First-principles data

W3TlO9 in P6mm, -3.6% biaxial strain parallel to (10-10) by PBEsol -> mean density of states in a window of roughly ±0.4 eV centred on EF 0.140 states/eV per atom
W3SnSe5Te3 in Pm, -4.5% [010] uniaxial strain by PBE+D3(BJ) -> mean density of states in a window of roughly ±0.4 eV centred on EF 0.262 states/eV per atom, E(ε) − E(0) 20.78 meV/atom, uniaxial stress σ (positive in tension) -6.491 GPa